First-principles data

rhombohedral Ag8F6S [R-3, No. 148] | hybrid DFT (HSE06) | theoretical direct gap E_g,dir: 1.385 eV
orthorhombic AlLuO8Ta2 [Cmmm, No. 65] | PBEsol0 | theoretical direct gap E_g,dir: 4.824 eV
InAl3N2P2 [P3m1], on the lattice of GaAl3N2P2 | MS0 | theoretical direct gap E_g,dir: 0.223 eV
orthorhombic As2Mg [Pna2_1, No. 33] | r²SCAN+D3(BJ)-ATM | theoretical direct gap E_g,dir: 1.595 eV
tetragonal Al3In2P5 [I-4m2, No. 119], external pressure of 1 GPa | DFT (r2SCAN) | theoretical direct gap E_g,dir: 1.928 eV
tetragonal Ca4O5Zn [I4, No. 79] | vdW-DF-cx | theoretical direct gap E_g,dir: 3.328 eV
Ag2HgGeSSe3 [Cm], +0.5% biaxial strain in the (001) plane | r²SCAN+SOC | theoretical direct gap E_g,dir: 0.174 eV
trigonal SSe5Zr3 [P3m1, No. 156] | GW (G0W0@HSE06) | theoretical direct gap E_g,dir: 2.022 eV
trigonal As2F2O6Ti [P-3, No. 147], in the TiP2O6F2 lattice | HISS | theoretical direct gap E_g,dir: 6.122 eV
tetragonal S2TeZn3 [I-4m2, No. 119], -1.5% uniaxial strain parallel to [001] | hybrid DFT (HSE06) | theoretical direct gap E_g,dir: 2.255 eV
rhombohedral Ge2HgO6Zn [R3, No. 146] | GW (G0W0@r²SCAN) | theoretical direct gap E_g,dir: 2.481 eV
CdI2-type SiS2 [P-3m1] | HSE06+D3 | theoretical direct gap E_g,dir: 2.920 eV
orthorhombic AsB5N3P [Imm2, No. 44], external pressure of 4 GPa | evGW0@r²SCAN | theoretical direct gap E_g,dir: 1.317 eV
Y2In2GaN5 [R-3m], -1.5% biaxial strain in the (10-10) plane | DFT (PBEsol) | theoretical direct gap E_g,dir: 1.482 eV
CdZn4O5 [R3m], +3% biaxial strain in the (0001) plane | DD-r²SCANH | theoretical direct gap E_g,dir: 2.253 eV
tetragonal AsInO4 [I4_1/a, No. 88] | r²SCANh | theoretical direct gap E_g,dir: 3.375 eV
orthorhombic Ga2SSe2 [Imm2, No. 44], (001) plane strained biaxially by +2%, remaining dimensions unchanged | DFT (PBEsol) | theoretical direct gap E_g,dir: 1.225 eV
monoclinic Li2O3Si [Cc, No. 9] | hybrid DFT (HSE06) | theoretical direct gap E_g,dir: 7.273 eV
Al3P2As [P-4m2], at 3 GPa | DFT (PBEsol) | theoretical direct gap E_g,dir: 1.220 eV
ZnTe [F-43m], +1.5% biaxial strain in the (111) plane | hybrid DFT (HSE06) | theoretical direct gap E_g,dir: 2.026 eV [lab value: unstrained ZnTe (cubic, F-43m): band gap 2.26 eV (300 K)]
rhombohedral AlCuO6Sn2 [R3, No. 146], external pressure of 16 GPa | HSEsol (remark: doubtful) | theoretical direct gap E_g,dir: 1.518 eV
tetragonal Ba3CaSe4 [P4/mmm, No. 123], -4.5% uniaxial strain parallel to [110] | hybrid DFT (HSE06) | theoretical direct gap E_g,dir: 2.602 eV
monoclinic HgS2Se2Zn3 [Pm, No. 6], uniaxially strained by +3% along [100], zero transverse strain | AM05 | theoretical direct gap E_g,dir: 0.561 eV
monoclinic BaH3ISr [C2/m, No. 12] | hybrid DFT (HSE06) | theoretical direct gap E_g,dir: 3.126 eV